Computed values

zinc-blende aluminum monophosphide, Sr substitutional on Al (SrAl) | DD-RSH-CAM (remark: this method missed its lab check) | most positive stable charge state 1 e | lowest stable net charge -1 e
fluorite ceric oxide, Ag at an interstitial site (Ag_i) | r2SCAN with HSE06 band edges (remark: a further charge may be stable; a lower state may be missing) | most positive stable charge state 3 e | lowest stable net charge 1 e